DFT results

r²SCAN gives a neutral N monovacancy in Sr2TaO3N (#63) (N-rich) an E_form of 3.6 eV.